Calculated properties

compound & functional & result \\
\hline
Al(SiH$_{3}$) insertion into H$_{3}$Si-AsH$_{2}$ & CCSD(T) at the basis limit & binding energy of the complex 34.94 kJ/mol; insertion barrier 27.37 kJ/mol; reaction energy -159.41 kJ/mol \\
O hopping along Si⁰-Si³⁺-NH(for O) at a Si(001)/SiO2 interface, model B (entry 54: Si-Si 2.34 Å, Si-O-Si 153°) at +2.0% strain & HSE06 & formation energy relative to the atom in crystalline Si -1.05 eV; energy change in the hop 3.69 eV \\
C(OH)(CH$_{3}$) insertion into H$_{3}$C-SiH$_{3}$ & OrbMol (a learned potential, on PBE0 structures) & insertion barrier 36.04 kJ/mol; reaction energy -220.22 kJ/mol; singlet-triplet gap of the attacker 135.38 kJ/mol \\
(11-23) grain boundary in ruthenium where S occupies void 1 and C occupies void 2 & PET-MAD (a learned potential) & segregation energy per defect -1.18 eV; boundary energy 0.255 J/m²; excess volume 0.689 Å \\
sample 4 of the Se-doped amorphous Ti$_{0.50}$(Si,Ge)0.50 contact on Si$_{0.5}$Ge$_{0.5}$ (dopant replacing Si at film site 1, next to 4 Ti and 3 Si) & HSE06 with spin–orbit coupling & segregation energy from the bulk -2.22 eV; shift of the electron barrier 0.0797 eV \\
B(OCH$_{3}$) insertion into H$_{3}$Si-SiH$_{3}$ & HSE06 (PySCF) & insertion barrier 51.72 kJ/mol; reaction energy -189.80 kJ/mol; singlet-triplet gap of the attacker 256.24 kJ/mol \\
a Σ13(510) grain boundary in Ir, second form, with its tight atom taken out & PET-MAD (a learned potential) & segregation energy per defect -2.20 eV; boundary energy 1.71 J/m²; excess volume 0.361 Å \\
H jump along Si⁰–Si³⁺–O at Si(110)/SiO$_{2}$ (model H, entry 52, r_Si–Si = 2.31 Å, θ_Si–O–Si = 146°, ε = +1.0%, q = +1) & r2SCAN (CP2K, relaxed) & formation energy relative to the atom in crystalline Si and a host with the same charge -1.36 eV; energy change in the hop 0.356 eV \\